Simulation summary

According to PBEsol ΔSCF on HSE06+D3(BJ) geometries, an O atom (bonded to 2 Si at 1.62 to 1.65 Å with an angle of 119°; 2.7 Å from the defect's centre; 6.0 Å into the amorphous SiO2 from the other interface) at an O vacancy (charge 0; 7.6 Å into the amorphous SiO2 from the interface) in a stack of 1L MoS2 covered by amorphous SiO2 (remark: atoms' shifts narrowly missed their lab check; one small model of the interface) has a core-level O 1s binding-energy shift (relative to the same atom without the defect) of -0.34 eV, an initial-state part of the O 1s shift (relative to the same atom without the defect) of -0.07 eV and a final-state (screening) part of the O 1s shift (relative to the same atom without the defect) of -0.27 eV.

According to HSE06 hybrid DFT, a vacancy of P in zinc-blende GaP (F-43m) (net spin 1 μB at charge 0 and 0 μB at charge -1) (remark: one charge is never the lowest (negative U); from an extrapolated curve; such barriers missed their lab check, and real ones can be far lower) has a classical capture barrier from the configuration-coordinate curves (electron capture at charge 0) of 0.19 eV and a classical capture barrier from the configuration-coordinate curves (hole capture at charge -1) of 0.32 eV.

According to r2SCAN meta-GGA, an O atom (bonded to 1 In and 2 Ga; 2.78 Å from the defect) at an O vacancy holding one H (charge -1; as H on metal; the missing O was bonded to 1 In, 2 Ga and 1 Zn; nearest metals In at 1.6 Å, Ga at 2.0 Å, Ga at 2.1 Å, Zn at 2.7 Å and Ga at 3.5 Å) in amorphous mixed oxide of indium, gallium and zinc in the atomic proportions 2:3:1 (remark: not checked against measurements; a learned potential made the glass; it may ionize in a larger cell; metals trap two of the electrons, and in HSE06 such forms are almost never as stable as charge +1; without the cell's charged background, about 0.2 eV higher per unit of positive charge; with the core hole its sign may differ) has an initial-state O 1s binding-energy shift (relative to its element's mean in the defect-free film) of -0.39 eV and an initial-state O 1s binding-energy shift (relative to the same atom without the defect) of 0.15 eV.

According to ωB97M-V/SMD//B3LYP-D4 with no outer waters, aqueous [Bi(C4H3O6)(H2O)3] (roughly octahedral, singlet, ligand bound by 1 alcohol O and 2 carboxyl O, protonated at alcohol O; ligand, in any protonation state: L-tartrate) has a HOMO energy of -9.567 eV, a LUMO energy (may be a diffuse state) of 0.642 eV, a continuum solvation energy of -274.3 kJ/mol and a dipole moment of 24.44 D.

At the r²SCAN-D4//ωB97X-D3(BJ) level, the gas-phase dissociative ionization e⁻ + TeCl(NEt2) → TeCl⁺ + NEt2 + 2 e⁻ (remark: not checked against measurements) shows a thermochemical threshold energy at 0 K of 10.56 eV.

According to RPBE ΔSCF on r²SCAN+rVV10 geometries, an N atom (in C6H18N3Ti; bonded to 2 C and Ti; one of 2 alike) of the adsorbed product of the step Ti(NMe2)4 → Ti(NMe2)3* + NMe2* on adsorbate-free Cu(100) (surface coverage 0.99 nm⁻²) (remark: not checked against measurements; the product may have lower forms) has a core-level N 1s binding-energy shift (relative to N bonded to 2 C and Ti in gaseous Ti(NMe2)4, after adding the adsorbate-free surface's work function) of -0.27 eV.

At the PBE0-D3(BJ)//ωB97X-D3(BJ) level, the pre-reactive complex for the protonolysis reaction Mo(CH3O)Cl4 + CH3OH → Mo(CH3O)2Cl3 + HCl in the gas phase (calculated as a doublet) (remark: not checked against measurements) shows an enthalpy at 298 K relative to the separated reactants of -75.9 kJ/mol.

According to r2SCAN meta-GGA, an O atom (bonded to 3 In; to 3 In and 1 Ga without the defect; 2.88 Å from the defect) at an O vacancy holding two H (charge +2; as one H on metal and a hydroxyl; the missing O was bonded to 4 In; nearest metals In at 2.1 Å, In at 2.5 Å, In at 2.6 Å, In at 3.1 Å and In at 3.7 Å) in amorphous In-Ga-Zn oxide (In:Ga:Zn = 3:1:1) (remark: not checked against measurements; a learned potential made the glass; without the cell's charged background, about 0.2 eV higher per unit of positive charge; with the core hole its sign may differ) has an initial-state O 1s binding-energy shift (relative to its element's mean in the defect-free film) of 0.10 eV and an initial-state O 1s binding-energy shift (relative to the same atom without the defect) of -0.05 eV.

At the r²SCAN on r²SCAN+rVV10 geometries level, a surface Ta atom (bonded to H and 10 Ta, and to 2 C of the adsorbate; 0.1 Å above the adsorbate-free surface's top heavy atom) beside intact adsorbed acetylacetone (enol) on adsorbate-free Ta(110) (surface coverage 0.81 nm⁻²) shows a Bader charge of Ta (ground state) of 0.31 e and a Bader charge of Ta (with the core hole, counting its charge) of -0.42 e.

At the HSE06 hybrid DFT level, a substitutional Pd impurity in Ge (germanium) (total magnetization (μB): 0 for q = 0, 1 for q = -1) (remark: the spin is unsure; the carrier changes its orbital on the way; such barriers missed their lab check, and real ones can be far lower) shows a Marcus capture barrier (electron capture at charge 0) of 0.08 eV.

According to PBE0-D3(BJ) on r²SCAN+rVV10 geometries, the reaction Si-O + NH3 → Si-NH2 + H-O of one molecule with one Si-O bond in low-density amorphous SiO2 network (at a typical Si–O–Si linkage of 136°, breaking bond 1.63 Å, target Si bonded to 4 O, leaving O to 2 Si) (remark: not checked against measurements; the glass is a bond-switching model) has an energy of the molecule beside the bond before it reacts (relative to the free gas and the empty glass) of -0.05 eV.

At the ωB97M-V/SMD//B3LYP-D4 level, aqueous-phase Si–N bond cleavage by H2O in the silicon nitride model cluster SiF3-N(SiH3)2 (4 additional explicit water molecules, pure water, associative mechanism) (remark: this method missed its lab check) shows an electronic energy of the fourth transition state relative to the separated reactants (Si-N breaks) of -48.3 kJ/mol and an electronic energy of the product complex relative to the separated reactants of -84.8 kJ/mol.

According to r2SCAN meta-GGA, a Zn atom (bonded to 4 O; 2.51 Å from the defect) at an O vacancy with one H 4.2 Å away (charge +1; as H on metal; the missing O was bonded to 3 In and 1 Zn; the metals nearest to the vacant site are In at 2.0 Å, In at 2.3 Å, In at 2.5 Å, Zn at 2.6 Å and Zn at 2.6 Å) in amorphous In-Zn-O with In:Zn = 1:1 (remark: not checked against measurements; a learned potential made the glass; without the cell's charged background, about 0.2 eV higher per unit of positive charge; with the core hole its sign may differ) has an initial-state Zn 1s binding-energy shift (relative to its element's mean in the defect-free film) of 0.30 eV and an initial-state Zn 1s binding-energy shift (relative to the same atom without the defect) of 0.20 eV.

According to TASK on r²SCAN geometries, Mg-substituted 4H-SiC (P63mc, 6.25% of C atoms replaced, dopant density 3.0×10²¹ cm⁻³) (periodic array of neutral dopants, site beside 4 Si (quasi-cubic), at the undoped r2SCAN lattice, site symmetry 1, no spin-orbit coupling) (remark: not checked against measurements; the structure may be peculiar to so small a cell; another form is close in energy, and other methods may prefer it) has a shift on doping of the lowest level into which the valence band edge splits of -0.236 eV, a spectral weight of the lowest level into which the valence band edge splits of 39 %, a shift on doping of the second-lowest level into which the valence band edge splits of -0.175 eV and a spectral weight of the second-lowest level into which the valence band edge splits of 33 %.

According to ωB97X-D3(BJ), gaseous SbCl3(SMe2) (name: trichloro(dimethyl sulfide)antimony) has a shortest Sb-Cl distance (center to ligand) of 2.332 Å, a longest Sb-Cl distance (center to ligand) of 2.361 Å, a Sb-S distance of 3.018 Å, a smallest Cl-Sb-Cl angle of 93 degrees, a largest Cl-Sb-Cl angle of 98 degrees and a smallest Cl-Sb-S angle of 79 degrees.

At the r2SCAN meta-GGA level, 1.4×10²¹ cm⁻³ Mg-doped InAlP2 (P-4m2 host, Al-site dopant fraction 12.5%) (atomically ordered alloy, neutral dopants on a regular lattice, r2SCAN cell of the dopant-free crystal, SOC off) (remark: the same calculation in HSE06 missed its lab check) shows a calculated change in the band gap (undoped host with as many holes in jellium) of 0.054 eV, an optical effective mass (undoped host with as many holes in jellium) of 0.702 m_e and a unscreened plasma energy (undoped host with as many holes in jellium) of 1.63 eV.

At the DD-PBE0 on HSE06 geometries level, Mg on Hf's site next to S on O's site in monoclinic HfO2 (P21/c) (charge -1, spin 1/2, on the O site with 3 Hf at a mean 2.08 Å, about C1 symmetry) (remark: this charge is never the stable one) shows a net spin on all the Hf atoms of 0.04 electrons, a net spin on all the Mg atoms of 0.01 electrons, a net spin on all the O atoms of 0.46 electrons and a net spin on all the S atoms of 0.49 electrons.

According to optB86b-vdW, a bilayer of GaSe-type GaInTe2 (Te-Ga-In-Te from the bottom) sliding from AbbA BaaB to AbbA CbbC stacking (anion positions in capital letters, lowest atomic plane first) (remark: not checked against measurements) has a lattice constant (fixed at the lone layer's) of 4.192 Å, a change in the electrostatic potential step (vacuum above minus below) of -22.0 mV and a switchable 2D polarization (half the magnitude of the change in the vertical dipole per area) of 0.098 pC/m.

At the harmonic transition-state theory on rev-vdW-DF2 level, the Ru(CH2CHCH2)2* fragmentation step giving Ru(CH2CHCH2)* + CH2CHCH2* on an Ru(0001) slab (remark: this method missed its lab check on barriers; close to its periodic image, so may depend on the cell's size) shows a log10 of the forward rate constant in s⁻¹ (200 °C) of 8.1, a log10 of the forward rate constant in s⁻¹ (300 °C) of 9.0, a log10 of the forward rate constant in s⁻¹ (400 °C) of 9.6 and a log10 of the backward rate constant in s⁻¹ (300 °C, per site at unit coverages) of 7.0.

At the r²SCAN+rVV10 level, a neutral O atom on As's site in clean GaAs(111)B-2×2 (1.66 nm² cell) (remark: this method missed its lab check; includes a rearrangement of the surface; the dopant has lost some of that site's bonds) shows a segregation energy from the fifth atomic layer to an adatom's place (negative if favourable) of 0.06 eV and a segregation energy from the fifth atomic layer to the top atomic layer (a site that bears an adatom) (negative if favourable) of -0.46 eV.

At the optB88-vdW//rev-vdW-DF2 level, the reaction SiH3Cl* → SiH2Cl* + H* on Si-terminated PtSi(011) (axes b < a < c) precovered with 5.1 F per nm² (1.58 nm² cell) (remark: the same calculation in rev-vdW-DF2 missed its lab check on clean surfaces' barriers; the surface itself rearranges; the layer rearranges into a higher form than its reference, and a lower one may exist; the products may have a lower form, or attract; the top lies below the separated reactants or products) shows a reverse activation barrier from the separately adsorbed products of -0.18 eV.

At the HSE06 on r²SCAN geometries level, a Zn atom (bonded to 4 O; 3.80 Å from the defect) at interstitial H (charge -1; as H on metal; nearest metals Zn at 1.6 Å, Zn at 1.7 Å, In at 2.9 Å, In at 3.3 Å and Zn at 3.6 Å) in amorphous In-Zn oxide (In:Zn = 2:1) (remark: such values missed their lab check; a learned potential made the glass; usually not the lowest form at this charge; includes a lasting rearrangement of the glass) shows a quadrupole coupling C_Q of ⁶⁷Zn of 33.9 MHz.

At the r²SCAN ΔSCF on r²SCAN+rVV10 geometries level, a surface Al atom (bonded to F and 3 N; 1.7 Å below the adsorbate-free surface's top heavy atom) beside intact adsorbed HBr on AlN(0001) with 3/4 ML of F (1 ML = one per top-layer Al atom) (surface coverage 1.00 nm⁻²) (remark: its lab check passed, but had no case like this; the slab has an unscreened polarization field; the slab's own field lowers the top's lines by roughly 0.55 eV against the substrate's; at best metastable, as a reacted form is lower; a bond of the surface opens) shows a core-level Al 2p3/2 binding-energy shift (relative to the substrate's own line) of -0.32 eV and an initial-state part of the Al 2p3/2 shift (relative to the substrate's own line) of -0.73 eV.

According to r²SCAN+rVV10, Ca,W-codoped polar orthorhombic Hf0.5Zr0.5O2 (Pca2₁) with 3.12% Ca and 3.12% W on the cation sites (zero stress, single Hf15Zr15CaWO64 SQS, lowest-energy unconstrained switching path found, 32 f.u. reversed) (remark: not checked against measurements) has a switching barrier of 34.7 meV per formula unit.

At the binary-encounter-Bethe (BEB) theory on Hartree-Fock orbitals with an ωB97M-V threshold level, gaseous SeF6 (name: selenium hexafluoride) (remark: this method missed its lab check; its ionization threshold is unsure) shows a peak total electron-impact ionization cross section of 8.15 Å².

At the r²SCAN+rVV10 on rescaled rev-vdW-DF2 geometries level, substitutional Pd at a site 1.8 Å below the Rh(100) surface (remark: the same calculation in rev-vdW-DF2 missed its lab check on pure metals) shows a substitution energy (Pd taken from solid Pd, Rh returned to solid Rh) of 0.39 eV and a segregation energy (from the like site 3.7 Å deep, negative if this site is favored) of 0.09 eV.

According to r²SCAN+rVV10, a freestanding (101)-oriented Hf0.5Zr0.5O2 thin film 8 cation layers thick, cut from the ferroelectric orthorhombic Pca2_1 phase (c-axis polarization, plane-by-plane Hf/Zr alternation, 1×2 surface supercell, 1 extra O²⁻ on the positive surface and as many missing from the negative surface per 74 Å²) (remark: not checked against measurements) has an effective coordination number in cation layer 1 (counted from the polarization's positive face) of 4.9, an effective coordination number in cation layer 2 (counted from the polarization's positive face) of 6.2, an effective coordination number in cation layer 3 (counted from the polarization's positive face) of 6.7, an effective coordination number in cation layer 4 (counted from the polarization's positive face) of 6.8, an effective coordination number in cation layer 5 (counted from the polarization's positive face) of 6.8 and an effective coordination number in cation layer 6 (counted from the polarization's positive face) of 6.7.

At the RPBE level, interstitial B at the 1/2⟨110⟩ edge dislocation in Ni (Fm-3m) (Burgers vector 1/2⟨110⟩, line along ⟨112⟩, glide plane (111), one defect per 8.7 Å of line) (remark: the same calculation in r2SCAN missed its lab check) shows a binding energy to the dislocation (positive if they attract) of 0.58 eV.

At the RPBE on rescaled r²SCAN geometries level, P in an interstitial position in orthorhombic TiSi2 (titanium disilicide) (#70) (P on the Si site with the host atom pushed off it, p(PH3) = p(H2) = 1 bar, assuming no compound formation) (remark: not checked against measurements; the lowest interstitial has a host atom off its site, which may take a high barrier to reach; in the undisturbed crystal it would dissolve less, bind to vacancies more strongly and perhaps move faster) shows a log10 of the solubility in P atoms per host atom (100 °C) of -27.8, a log10 of the solubility in P atoms per host atom (400 °C) of -14.7 and a log10 of the solubility in P atoms per host atom (800 °C) of -8.5.

According to r²SCAN+rVV10, tetragonal (P42/nmc) HfO2 with Ca on 3.12% of the cation sites and Ta on 6.25% of the cation sites (stress-free, one quasi-random Hf29Ta2CaO64 cell) (remark: the tetragonal cell is distorted, and is tetragonal only on average) has an effective coordination number of Ta of 5.7, a mean bond length of Ta of 1.981 Å, an effective coordination number of Hf of 6.8, a mean bond length of Hf of 2.138 Å, an effective coordination number of Ca of 7.9 and a mean bond length of Ca of 2.358 Å.

According to RPBE on rescaled PBEsol geometries, the step along [1-12] on the (110) surface of cubic Ir (iridium) (#225) (no reconstruction, monolayer-high) (remark: not checked against measurements; not converged with the slab's thickness or the k-mesh; not resolved from the numerical error) has a step-step repulsion coefficient A (in an energy per length of A/w² for terraces of width w) of 494 meV Å.

According to PBE0-D3(BJ)/SMD//B3LYP-D4, Ge-H oxidation in Ge(GeH3)(SiH3)2-H (SiGe model cluster) by CH3COOOH(aq) (3 additional explicit water molecules, 1 M etchant, single-step oxidation) (remark: this method missed its lab check; the change with temperature is unreliable; B3LYP-D4 and ωB97M-V disagree, so the saddle may be misplaced; ωB97M-V's barriers for Ge and SiGe are far above those from measured etch rates) has a log10 of the Eyring rate per bond in s⁻¹ (80 °C, 1 mol/L of etchant) of -1.9.